Na3AlH6 in Fm-3m by r2SCAN => single-crystal elastic constant C11 65.7 GPa, single-crystal elastic constant C12 15.8 GPa, single-crystal elastic constant C44 12.0 GPa
WRhIr in No. 11 by r2SCAN => single-crystal elastic constant C11 585 GPa, single-crystal elastic constant C12 191 GPa, single-crystal elastic constant C13 232 GPa, single-crystal elastic constant C22 659 GPa, single-crystal elastic constant C23 213 GPa, single-crystal elastic constant C33 550 GPa
Sc₃Ni₄Sn₂Si₂ in No. 71 by r2SCAN => single-crystal elastic constant C44 69.5 GPa, single-crystal elastic constant C55 67.7 GPa, single-crystal elastic constant C66 95.7 GPa
YTa₃O₉ in No. 11 by r2SCAN => single-crystal elastic constant C46 -4.6 GPa
LaNi4Al in Cmmm by r2SCAN => single-crystal elastic constant C11 201 GPa, single-crystal elastic constant C12 88.7 GPa, single-crystal elastic constant C13 99.4 GPa, single-crystal elastic constant C22 213 GPa, single-crystal elastic constant C23 90.9 GPa, single-crystal elastic constant C33 245 GPa
ErHP4O12 in P21/c by r2SCAN => single-crystal elastic constant C46 -1.7 GPa
Sc₄Ni₅Al in No. 123 by r2SCAN => single-crystal elastic constant C11 171 GPa, single-crystal elastic constant C12 101 GPa, single-crystal elastic constant C13 91.9 GPa, single-crystal elastic constant C33 203 GPa, single-crystal elastic constant C44 51.7 GPa, single-crystal elastic constant C66 65.2 GPa
Cu₂AlSeS₂ in No. 9 by r2SCAN => single-crystal elastic constant C46 -8.5 GPa
ZrTi3Cu2 in P4mm by r2SCAN => single-crystal elastic constant C11 200 GPa, single-crystal elastic constant C12 77.0 GPa, single-crystal elastic constant C13 106 GPa, single-crystal elastic constant C33 172 GPa, single-crystal elastic constant C44 76.8 GPa, single-crystal elastic constant C66 46.3 GPa
ordered AlAs₀.₅P₀.₅ in No. 115 by r2SCAN => single-crystal elastic constant C11 157 GPa, single-crystal elastic constant C12 31.3 GPa, single-crystal elastic constant C13 60.9 GPa, single-crystal elastic constant C33 127 GPa, single-crystal elastic constant C44 62.3 GPa, single-crystal elastic constant C66 32.9 GPa
Ag2VO3F in P21/c by r2SCAN => single-crystal elastic constant C46 -3.0 GPa
BiScO₄ in No. 65 by r2SCAN => single-crystal elastic constant C44 71.0 GPa, single-crystal elastic constant C55 94.6 GPa, single-crystal elastic constant C66 30.1 GPa